Computed values

HSE06 predicts that wurtzite-structure AlN containing 4.17 at.% strontium and 4.17 at.% germanium relative to total cations (cell and ions relaxed to zero stress, single Al44Sr2Ge2N48 SQS cell) has a longitudinal sound speed along c at open circuit of 10.39 km/s. r2SCAN+rVV10 gives one H2 molecule on free-standing pristine monolayer InSe (in its well within the opening) a distance of its centre of mass from the sheet's mid-plane of 0.00 Å, an acute angle between the molecule's axis and the sheet's normal of 87 degrees, a Bader charge of the molecule of -0.11 e, a shortest distance from the molecule's H to the sheet's In of 2.50 Å, a H-H bond length in the molecule of 0.756 Å and a widening of the opening (mean in-plane move of the nearest atoms away from the guest) of 0.11 Å. ωB97M-V//ωB97X-D3(BJ) predicts that the gas-phase dissociation Mo(acac)2⁺ → Mo(acac)⁺ + acac (acac: acetylacetonato) (remark: not checked against measurements) has a dissociation energy at 0 K of 4.86 eV. r2SCAN+rVV10 predicts that SiH2(NHtBu)2 adsorbed on β-Si3N4(0001) with 6.0 F and 6.0 NH per nm² (molecular adsorption, coverage 0.67 nm⁻²) (remark: not checked against measurements) has an adsorption energy (negative if bound) of -0.72 eV. transition-state theory on ωB97M-V//PBE0-D3(BJ) gives the gas-phase reaction AlMe2(NHMe) → AlHMe2 + HN=CH2 (remark: not checked against measurements; the saddle lies below the separated products) a log10 of the high-pressure rate constant in s⁻¹ (200 °C) of -6.1, a log10 of the high-pressure rate constant in s⁻¹ (300 °C) of -2.8 and a log10 of the high-pressure rate constant in s⁻¹ (400 °C) of -0.4. RPBE//r2SCAN+rVV10 gives the etch step *Al + *OH + HF(g) → *Al-F + H2O(g) (HF turning OH into H2O; once the site has reacted with 1 HF) on bare α-Al2O3(0001) (1.37 nm² cell) (remark: not checked against measurements; a better way to the gas may need less; a surface atom is also pulled from its site) a desorption energy of the gaseous product of 0.62 eV. r2SCAN gives antipolar Pbca-ZrO2 with 6.25% of the host cations replaced by cerium (on a (001) polar-phase template at -1% epitaxial strain, in its own energetically favored orientation, one Zr30Ce2O64 quasirandom configuration) (remark: not checked against measurements) an energy relative to the polar Pca21 film of -11.4 meV per formula unit. HSE06 on r2SCAN+rVV10 geometries predicts that polar orthorhombic (Pca21) ZrO2 with Ge on 6.25% of the cation sites (ε = +2% (biaxial), (111) film, Zr30Ge2O64 SQS supercell, uniform P reversal, spacer and polar layers trading places) (remark: not checked against measurements; the polar phase is strongly distorted) has a switching barrier of 6.4 meV per formula unit. transition-state theory on ωB97M(2)//PBE0-D3(BJ) predicts that the gas-phase reaction BiH3 + H2O → BiH2(OH) + H2 (remark: not checked against measurements; the barrier from the reactants' complex may be much higher) has a log10 of the rate per molecule in s⁻¹ under 100 Pa of the co-reactant (200 °C) of -14.5, a log10 of the rate per molecule in s⁻¹ under 100 Pa of the co-reactant (300 °C) of -11.3 and a log10 of the rate per molecule in s⁻¹ under 100 Pa of the co-reactant (400 °C) of -9.0. r2SCAN predicts that an H atom (neighbours Zn at 1.72 Å (which has 5 O), Zn at 1.81 Å (4 O); nearest O at 2.49 and 2.53 Å) with the most spin in its sphere at interstitial H (charge 0; as H on metal; nearest metals Zn at 1.7 Å, Zn at 1.8 Å, Ga at 3.2 Å, Ga at 3.3 Å and Ga at 3.3 Å) in amorphous Ga-Zn mixed oxide with a molar Ga-to-Zn ratio of 1:1 (remark: a learned potential made the glass; the structure isn't a minimum in HSE06; this form is never the stable one in HSE06) has an isotropic ¹H hyperfine coupling of 719 MHz, a principal ¹H hyperfine value (smallest in size) of 716 MHz, a principal ¹H hyperfine value (middle in size) of 718 MHz and a principal ¹H hyperfine value (largest in size) of 723 MHz. LAK ΔSCF on r2SCAN geometries predicts that a Zn atom (neighbours O at 1.91, 1.96, 2.01 and 2.08 Å; nearest metal Zn at 3.11 Å) in amorphous InGaZnO4 of low density (5.24 g/cm³) (defect-free, quenched sample 4) (remark: not checked against measurements; a learned potential made the glass) has a core-level Zn 2p binding-energy shift (relative to its element's mean in the defect-free film) of -0.46 eV. ωB97M-V/SMD//B3LYP-D4 with no outer waters gives the aqueous conversion of [In(C2H4N4)(H2O)5]³⁺ (octahedral, singlet, ligand bound by 1 ring N, protonated at ring N) to [In(C2H4N4)(H2O)6]³⁺ (pentagonal bipyramidal, singlet, ligand bound by 1 ring N, protonated at ring N) (balanced by liquid water; ligand, in any protonation state: 3-amino-1,2,4-triazole) (remark: not checked against measurements) a standard Gibbs energy change at 25 °C of 18.9 kJ/mol.